Computed values

compound	symmetry	functional	remark	E<sub>f</sub> [eV per atom]
In2GaAl3P6	Cm	DFT-PBE	doubtful: it includes the strain energy of another functional's geometry	-0.44